Crystal  Symmetry  Theory  Density of states N(E) averaged over approximately EF ± 0.2 eV [states/eV per atom]
PdZrF₆  R-3, no. 148  EV93  0.898